compound  symmetry  system  theory  remark  result  lab value
TaInS2  No. 187  -  LDA (VWN)  -  N(E) within ~0.2 eV of EF 0.347 states/eV per atom; average electron speed at the Fermi level 5.017 10⁵ m/s  -
Ti4AsSbBi2  P2/m  -  HSE06  -  N(E) within ~0.2 eV of EF 0.420 states/eV per atom  -
Sr2Ir3Ag  No. 166  -  SG4  -  N(E) within ~0.2 eV of EF 1.027 states/eV per atom  -
Mg6AlSn  No. 123  -  LAK  -  N(E) within ~0.2 eV of EF 0.398 states/eV per atom  -
ordered Ge0.5Si2.5C  No. 25  uniaxial strain ε = +2.4% along [100]  r2SCAN  -  N(E) within ~0.2 eV of EF 0.034 states/eV per atom; elastic strain energy 6.002 meV atom⁻¹; σ_uniaxial (tensile > 0) 5.276 GPa  -
Ta2WMoAs4  No. 38  with the lattice vectors of Ta2WMoP4  HSE06  -  N(E) within ~0.2 eV of EF 0.289 states/eV per atom  -
L12 MnNi3  No. 221  -1.6% (001) biaxial strain  TM  -  N(E) within ~0.2 eV of EF 0.769 states/eV per atom; average electron speed at the Fermi level 3.194 10⁵ m/s; electron spin polarization in an energy window around EF 9.98 %; largest local magnetic moment (spin contribution) 3.264 μ_B; elastic strain energy 5.015 meV atom⁻¹; average in-plane stress (σxx + σyy)/2 (tensile > 0) -4.546 GPa  unstrained MnNi3 (Pm-3m): ordered moment 3.18 μB (for Mn, ordered alloy, average Mn moment)
MgY2ScAs  P4/mmm  -  HSE06  -  N(E) within ~0.2 eV of EF 0.726 states/eV per atom; polycrystalline shear modulus in the Voigt-Reuss-Hill approximation 36.57 GPa; polycrystalline Young's modulus (Hill) 90.38 GPa; single-crystal elastic constant C11 142.6 GPa; single-crystal elastic constant C12 9.56 GPa; single-crystal elastic constant C13 17.80 GPa  -
V3Mo5  No. 123  -0.5% (001) biaxial strain  SG4  -  N(E) within ~0.2 eV of EF 0.563 states/eV per atom; elastic strain energy 1.089 meV atom⁻¹; average in-plane stress (σxx + σyy)/2 (tensile > 0) -2.467 GPa  -
Sr3CuAg2As3  R32  -1% biaxial strain in the (10-10) plane  r2SCAN  -  N(E) within ~0.2 eV of EF 0.127 states/eV per atom; elastic strain energy 1.787 meV atom⁻¹; average in-plane stress (σxx + σyy)/2 (tensile > 0) -1.203 GPa  -
LiZn2GaMg  I-4m2  -  PBEsol  -  N(E) within ~0.2 eV of EF 0.455 states/eV per atom  -
orthorhombic Ti3Sn  -  -  r2SCAN+SOC  -  N(E) within ~0.2 eV of EF 0.886 states/eV per atom  -
Ir2PtNi  No. 119  +0.75% (001) biaxial strain  rMS-RPBEl  -  N(E) within ~0.2 eV of EF 1.148 states/eV per atom; average electron speed at the Fermi level 3.415 10⁵ m/s; elastic strain energy 2.433 meV atom⁻¹; average in-plane stress (σxx + σyy)/2 (tensile > 0) 3.684 GPa  -
In4SSeTe4  Pm  -  rev-vdW-DF2  -  N(E) within ~0.2 eV of EF 0.192 states/eV per atom  -
LaOs2Si2  I4/mmm  -  PBEsol  -  N(E) within ~0.2 eV of EF 0.501 states/eV per atom; ħω_p (directional average) 4.365 eV; in-plane Drude plasma frequency 3.607 eV; bare c-axis plasma frequency ωp,c 5.579 eV; direction-averaged ρλ 14.28 10⁻¹⁶ Ω m²; bulk resistivity × MFP, basal plane 20.02 10⁻¹⁶ Ω m²  -
LaScPt2Zn  No. 119  +3% (001) biaxial strain  rMS-RPBEl  -  N(E) within ~0.2 eV of EF 0.731 states/eV per atom; elastic strain energy 13.05 meV atom⁻¹; average in-plane stress (σxx + σyy)/2 (tensile > 0) 3.249 GPa  -
HfZrVN3  P3m1  on the lattice of HfZrTiN3  SCAN  -  N(E) within ~0.2 eV of EF 0.509 states/eV per atom  -
CuLi  No. 221  with the lattice vectors of PdLi  HSE06  -  N(E) within ~0.2 eV of EF 0.256 states/eV per atom; average electron speed at the Fermi level 10.94 10⁵ m/s  -
Cu2NiO2  No. 164  -  r2SCAN  -  N(E) within ~0.2 eV of EF 0.441 states/eV per atom; electron spin polarization in an energy window around EF 66.04 %; largest local magnetic moment (spin contribution) 1.395 μ_B  -
Zr2N  No. 164  -  HSEsol  -  N(E) within ~0.2 eV of EF 0.641 states/eV per atom; average electron speed at the Fermi level 3.345 10⁵ m/s  -
CdGeN2  No. 160  with the lattice vectors of ZnGeN2  r2SCAN+D3(BJ)  -  N(E) within ~0.2 eV of EF 0.073 states/eV per atom  -
BaLaCu2As2  No. 164  -  r2SCAN  -  N(E) within ~0.2 eV of EF 0.526 states/eV per atom; ħω_p (directional average) 2.342 eV; in-plane Drude plasma frequency 2.827 eV; direction-averaged ρλ 27.53 10⁻¹⁶ Ω m²; bulk resistivity × MFP, basal plane 19.22 10⁻¹⁶ Ω m²  -
CoAu5  No. 65  -  r2SCAN-L  not the ground state  N(E) within ~0.2 eV of EF 0.334 states/eV per atom; electron spin polarization in an energy window around EF -17.84 %; largest local magnetic moment (spin contribution) 1.923 μ_B  -
BaRuTe  No. 187  -  r2SCAN  -  N(E) within ~0.2 eV of EF 1.131 states/eV per atom; ħω_p (directional average) 4.431 eV; in-plane Drude plasma frequency 5.394 eV; bare c-axis plasma frequency ωp,c 0.844 eV; direction-averaged ρλ 12.09 10⁻¹⁶ Ω m²; bulk resistivity × MFP, basal plane 8.180 10⁻¹⁶ Ω m²  -